Calculated properties

We ran r2SCAN on GaGeNb in Cmcm and found that its net magnetic moment μ is 0.00 μB/atom.

When La8Sc7VO24 in P-1 is calculated with HSE06, the calculated band gap is 3.15 eV.

When a neutral O vacancy defect (v_O) in Cd3IrO6 in R-3 is calculated with r2SCAN, the net moment change per monovacancy (ΔM_vac) is 2 Bohr magnetons.

When CuGePS in R3m is calculated with HSE06, the formation energy from the elements is -0.30 eV/atom.